First-principles data

When V3Al2N in P4132 is calculated with PBE (remark: doubtful: it includes the strain energy of another functional's geometry), the formation energy is -0.62 eV per atom.